Calculated properties

According to r2SCAN meta-GGA, a Ga atom (bonded to 5 O; to 4 O without the defect; 3.78 Å from the defect) at an O vacancy (charge 0; the missing O was bonded to 2 In and 1 Zn; nearest metals In at 1.6 Å, In at 1.7 Å, Zn at 2.2 Å, Ga at 3.2 Å and Zn at 3.3 Å) in amorphous InGaZnO4 of low density (5.24 g/cm³) (remark: not checked against measurements; a learned potential made the glass; with the core hole its sign may differ) has a Ga 1s XPS binding energy shift (initial-state approximation) referenced to the mean of all Ga sites in the defect-free film of -0.05 eV and an initial-state chemical shift of the Ga 1s XPS binding energy from the same atom's defect-free value of -0.06 eV.

According to PBE0-D3(BJ), gaseous MnH(CO)5 has a dipole moment of 0.11 D, an ε_HOMO of -7.88 eV, a theoretical frontier orbital energy gap of 6.81 eV, a ZPE of 134.8 kJ mol⁻¹, a standard entropy S° at 298 K of 431 J/(mol K) and a harmonic IR peak position of the most intense band of 2123 1/cm.

According to r2SCAN meta-GGA, boron trapped by the titanium vacancy in titanium silicide TiSi2 (Fddd) (B next to 4 Si and 2 Ti, including the vacancy's formation, B taken from α-rhombohedral B, removed Ti referred to the pure element) (remark: not checked against measurements) has a dissolution energy neglecting zero-point vibrations of 4.46 eV.

At the r2SCAN-D4//ωB97X-D3(BJ) level, the electron-attachment-induced fragmentation of vapor-phase InFI2 into InI2⁻ and neutral F (remark: not checked against measurements) shows a thermochemical threshold at 0 K of 1.23 eV.

At the rev-vdW-DF2 level, the reaction CH2CCH* → CHCCH* + H* on Si-terminated hexagonal MoSi2(10-11) (remark: not checked against measurements) shows a reaction energy E_rxn, non-interacting separate adsorbates of -0.06 eV.

According to ωB97X-D3(BJ), the gas-phase protolysis Mo(CH2CHCH2)Cp(CO)2 + HCl → Mo(CH2CHCH2)Cl(CO)2 + CpH has a Mo–Cl internuclear separation for the new bond in the first-listed product of 2.30 Å, a BO_Mayer(Mo–Cl) of the new bond in product 1 of 0.95, a net atomic charge of Mo in the first product by Hirshfeld partitioning of 0.48 e, a new H–C bond length in the second product of 1.11 Å and a MBO of the newly formed H–C bond in product 2 of 0.92.

According to PBE0-D3(BJ)//ωB97X-D3(BJ), cleavage of the GeF–OH bond in gas-phase GeF(OH) (remark: not checked against measurements) has a 0 K bond dissociation energy of 4.49 eV.

According to optB88-vdW//rev-vdW-DF2, the reaction CH3C(CH)NC(CH3)(O)O* → CH3C(CH)NC(CH3)O* + O* on Cu(111) (remark: not checked against measurements) has a reaction energy E_rxn, non-interacting separate adsorbates of -0.72 eV.

At the r2SCAN+rVV10 level, the reaction [C4H7O2]* + Ru(tmm)(CO)3 → [C4H7O2]Ru(tmm)(CO)2* + CO (Ru(tmm)(CO)3 = tricarbonyl(trimethylenemethane)ruthenium) at a full inhibitor layer of butanoic acid (bound by nPrCOOH + OH* → C4H7O2* + H2O; 0.7 per nm²) on SiOCH model surface of methylated a-SiO2 (2.8 Si-CH3/nm², 1.4 OH/nm²) (1.45 nm² cell) (remark: not checked against measurements; an unconfirmed saddle; one patch of a glass that a learned potential made; the slab may have a lower form) shows an apparent barrier (transition state vs. separated reactants) of 1.42 eV and an energy barrier with respect to the adsorbed state of 1.99 eV.

At the PBE0-D3(BJ)/SMD//B3LYP-D4 level, F⁻ attack on SiCl(OH)2-Cl in water with cleavage of the Si–Cl bond (3 further explicit waters, etchant at 1 mol/L, associative path) (remark: this method missed its lab check; the change with temperature is unreliable) shows a log10 of the Eyring rate constant per bond (s⁻¹) at 80 °C and 1 M etchant of 6.1.

According to harmonic transition-state theory on r2SCAN+rVV10//rev-vdW-DF2, the reaction SiH4* → SiH3* + H* on Si-terminated Mo5Si3(110) (remark: the same calculation in rev-vdW-DF2 missed its lab check on barriers; it probably has a faster way to split; only an estimate, as no saddle converged) has a 200 °C forward rate constant, log10(k/s⁻¹) of 10.6, a 300 °C forward rate constant, log10(k/s⁻¹) of 11.1, a 400 °C forward rate constant, log10(k/s⁻¹) of 11.4, a log10 of the site-normalized backward rate constant in s⁻¹ at unit coverages, 300 °C of 4.7 and a log10 of the reactive sticking probability at 300 °C of 0.0.

According to rev-vdW-DF2 with spin-orbit coupling, a 6-layer stack of H-MoTe2 in AbA BcB CaC AbA BcB CaC stacking (sites lettered from the bottom, anions in capitals) (remark: not checked against measurements) has a layer-resolved CBM weight (layer 5, numbered bottom to top) of 2 % and a layer-resolved CBM weight (layer 6, numbered bottom to top) of 0.00 %.

At the HSE06 hybrid DFT level, a Va_C-O_C pair in 3C-SiC (3C polytype, charge +1, spin 1/2, about Cs symmetry, nucleus: C with 4 Si at 1.86 to 1.91 Å, 1.88 Å from the atom with the most spin, mean of 2 alike) shows a smallest-magnitude principal value of the ¹³C hyperfine tensor of 9.33 MHz, a ¹³C hyperfine tensor eigenvalue with the second-largest absolute value of 9.61 MHz, an A(¹³C) principal value (largest in magnitude) of 16.0 MHz and a core-polarization correction to the ¹³C Fermi-contact hyperfine coupling of -1.80 MHz.

At the rev-vdW-DF2 level, the carbon-depositing step CCF* → CF* + C* on the (111) face of iridium (remark: not checked against measurements) shows a reaction energy E_rxn, non-interacting separate adsorbates of -1.06 eV.

According to HSE06 on r2SCAN geometries, an O atom (bonded to 1 In and 3 Zn; 3.54 Å from the defect) at interstitial H (charge +1; as a hydroxyl; nearest metals Zn at 2.4 Å, In at 2.8 Å, Zn at 2.8 Å, Zn at 2.8 Å and In at 2.9 Å) in amorphous In-Zn oxide (In:Zn = 1:5) (remark: such values missed their lab check; a learned potential made the glass; includes a lasting rearrangement of the glass) has a ¹⁷O C_Q of -2.32 MHz.

According to DFT-LDA, polar orthorhombic (space group No. 29) ZrO2 with Y on 6.25% of cation sites, compensating V_O on 1.56% and uncompensated V_O on 3.12% of O sites (stress-free, one quasi-random Zr30Y2O61 cell, uniform polarization reversal with oxygen crossing the cation planes, through Pbcm) (remark: not checked against measurements) has a barrier height for polarization switching of 116.1 meV per formula unit, a ΔE(reversed − initial), same dopant site occupancy of 19.0 meV per formula unit and a spontaneous polarization Ps (half the switched charge along c) of 66.9 μC/cm2.

According to LC-ωPBE-D3(BJ)/SMD//B3LYP-D4, the aqueous reaction of HF with Si(NH2)3–NH2 (a molecular model of silicon nitride) to cleave the Si–N linkage (3 further explicit waters, etchant at 1 mol/L, an alternative to the lowest path found, associative path) (remark: this method missed its lab check; ωB97M-V's Si-N barriers are far below those from measured etch rates) has a free energy of activation ΔG_act (25 °C, max. rise from reactants or any prior minimum) of 23.4 kJ mol⁻¹.

At the r2SCAN meta-GGA level, an O atom (bonded to 1 In, 1 Ga and 1 Zn at 1.86 to 2.19 Å) in amorphous In-Ga-Zn oxide (In:Ga:Zn = 2:2:1) (defect-free, quenched sample 8) (remark: such values missed their lab check; a learned potential made the glass) shows a ¹⁷O C_Q of 5.93 MHz and an asymmetry parameter η of the electric field gradient tensor of 0.44.

According to PBEsol on r2SCAN+rVV10 geometries, TiO2 anatase ((101) film at +0.5% biaxial strain, space group C2/m, the ideal anatase cell's axes) (remark: this method missed its lab check) has an optical dielectric constant ε_opt (E ∥ a) of 6.92, an optical dielectric constant along the b axis of 6.83 and an ε∞ (E ∥ c) of 6.30.

At the PBEsol on HSE06 geometries level, C_O in corundum (Al2O3) (charge -1, spin 1/2, about C2 symmetry, nucleus: Al with 1 C at 1.88 Å and 5 O at 1.88 to 2.06 Å, 1.88 Å from the atom with the most spin, mean of 2 alike) (remark: the isotropic part lacks core polarization) shows a ²⁷Al isotropic hyperfine coupling constant of -10.7 MHz and a ²⁷Al anisotropic hyperfine constant b (A∥ = a + 2b) of 3.33 MHz.

At the B2GP-PLYP-D3(BJ)//ωB97X-D3(BJ) level, the gas-phase dissociative ionization e⁻ + SnMe(NMe2)3 → Sn(NMe2)3⁺ + CH3 + 2 e⁻ (remark: not checked against measurements) shows a thermochemical threshold at 0 K of 8.82 eV.

At the ωB97M-V//ωB97X-D3(BJ) level, the gas-phase dissociative ionization e⁻ + SnF4(py) → SnF3(py) + F⁺ + 2 e⁻ (py: pyridine) (remark: not checked against measurements) shows a thermochemical threshold at 0 K of 22.22 eV.

According to PBEsol on rescaled r2SCAN geometries, a substrate-free layer, 1.81 nm thick, parallel to the (111) plane of Ta (Im-3m) (19 atomic layers, 300 K, current along [1-21]) (remark: not checked against measurements; functionals differ widely on its moments) has a ballistic Landauer conductance per unit width at μ − EF = -0.2 eV of 17.3 G₀/nm, a ballistic Landauer conductance per unit width at μ − EF = -0.1 eV of 16.7 G₀/nm, a ballistic Landauer conductance per unit width at μ − EF = +0.1 eV of 15.4 G₀/nm and a ballistic Landauer conductance per unit width at μ − EF = +0.2 eV of 14.5 G₀/nm.

At the scalar-relativistic MP2 level, an isolated neutral Fe–Co atom pair (lowest electronic state found, spin-unrestricted) (remark: less sure, as one determinant describes the pair poorly; unlike r2SCAN's) shows a N↑ − N↓ at 1.5 Å separation of 3 and a N↑ − N↓ at 1.6 Å separation of 7.